| crystal | system | theory | remark | result |
|---|---|---|---|---|
| β-Si3N4(0001) slab carrying 6.0 OH and 6.0 NH surface groups per nm² | reaction O-[C3H9Si]* + MoO2Cl2 → O-MoOCl2(O[C3H9Si])* at a full inhibitor layer of (dimethylamino)trimethylsilane (bound by SiMe3(NMe2) + H* → SiC3H9* + C2H7N; 2.0 per nm²), less one molecule per cell,, A = 1.50 nm², P = 10 Pa | transition-state theory on r2SCAN+rVV10 | not checked against measurements; an unconfirmed saddle; the slab has a lower form; with estimated vibrations | log10 of the prefactor of the reaction from the adsorbed state in s⁻¹ (400 °C) 13.2; log10 of the rate constant of the reaction from the adsorbed state in s⁻¹ (400 °C) -5.6 |
| reaction BH3* + F* → BH2* + HF* on the Ru(0001) surface | - | rev-vdW-DF2 | not checked against measurements | reaction energy (each species adsorbed separately) 0.87 eV |
| clean (110)-oriented NiAl surface | N atom (bonded to 2 C and Hf; one of 2 alike) of intact adsorbed HfCp(NMe2)3, surface concentration Γ = 1.08 nm⁻² | r2SCAN ΔSCF on r2SCAN+rVV10 geometries | its lab check passed, but had no case like this; the hole is probably overscreened in this small cell; a charge-transfer final state, so the main line may lie higher | core-level N 1s binding energy (from the Fermi level, calibrated to one measured line) 399.11 eV |
| gas-phase dissociative ionization e⁻ + [AlMe2(OiPr)]2 → AlMe2(OiPr)⁺ + AlMe2(OiPr) + 2 e⁻ | - | B2GP-PLYP-D3(BJ)//ωB97X-D3(BJ) | not checked against measurements | thermochemical threshold energy at 0 K 11.53 eV |